Simulation summary

Compound  Case  Functional  Remark  Result
subsurface interstitial F under the Si-terminated hexagonal MoSi2(10-11) surface  the most weakly bound atom of an adsorbed layer of 5.6 F atoms/nm² (4 per cell), with the others left on the surface, most stable site 2.15 to 4.3 Å deep  rev-vdW-DF2  metastable, as a structure with a displaced host atom lies lower  height of F above the clean surface's top atoms -3.36 Å; distance from F to the nearest Si 1.81 Å; distance from F to the nearest Mo 2.07 Å; distance from F to the nearest other F of the layer 4.64 Å; Bader charge of F -0.98 e
subsurface interstitial F under the W(110) surface  the most weakly bound atom of an adsorbed layer of 10.5 F atoms/nm² (6 per cell), with the others left on the surface, most stable site up to 2.15 Å deep  rev-vdW-DF2  -  height of F above the clean surface's top atoms -0.67 Å; distance from F to the nearest W 2.02 Å; distance from F to the nearest F 2.37 Å; distance from F to the nearest other F of the layer 2.37 Å; Bader charge of F -0.81 e